DFT results

Q: What does r2SCAN give for SbP3O9 (space group Cc, #9) (remark: without LO-TO splitting)?
A: The highest Γ-point phonon frequency is 1313 1/cm.

Task: estimate the r2SCAN+rVV10 result for Hf3N4 (space group Pnma, #62).
Answer: magnetic moment per atom 0.0 μ_B/atom

Task: estimate the r2SCAN result for LaAg2Zn3(30-31) surface (space group P6/mmm, #191).
Answer: surface energy per unit area 1.1 J m⁻²

Q: What does HSE06 give for Ba3PbCl4F4 (space group P4mm)?
A: The theoretical electronic band gap is 5.6 eV.

Task: estimate the r2SCAN, for the best-conducting or the mean polarisation result for CaMg4Au2 (space group P42/mnm, #136).
Answer: energy of the lowest-lying plasmon mode for the most conducting or the mean polarization 9.14 eV

Q: What does r2SCAN+rVV10 give for CaBi2O(BO3)2 (space group P63/m, #176)?
A: The density is 6.77 g/cm3, the energy relative to competing phases is 6 meV/atom and the cohesive energy of the solid is 5.63 eV/atom.

Task: estimate the r2SCAN+U result for CaNiGe2O6 (space group C2/c, #15).
Answer: mean free path at which the normalized cumulative κph reaches 0.5 at 300 K in r²SCAN+U BTE calculations 27.0 nm, r2SCAN+U BTE 4ph share of heat-carrying phonon scattering at T = 300 K 6.7 % and proportion of r2SCAN+U κ_lat remaining with grain-boundary scattering in 50 nm grains at 300 K 63.1 %

Q: What does PBEsol, for the best-conducting or the mean polarisation give for NaIn2Ga (space group P4/mmm, #123) (wavelength: 633, thickness: 10)?
A: The energy of the lowest-lying plasmon mode for the most conducting or the mean polarization is 11.07 eV.